Calculated properties

crystal & symmetry & case & functional & remark & maximum zone-center phonon frequency (no LO-TO splitting) [1/cm] \\
\hline
CdBe$_{3}$S$_{3}$Se & Pmm2 & - & r2SCAN+D3(BJ) & without LO-TO splitting & 623 \\
beta-aluminum titanate & Cmcm & -2% [001] uniaxial strain & PBEsol & without LO-TO splitting & 881 \\
MoRhPt2Al4 & P4mm & - & PET-OMat-S (machine-learned potential) & without LO-TO splitting & 350 \\
CaAg2Sn3 & P6/mmm & - & HSEsol & without LO-TO splitting & 189 \\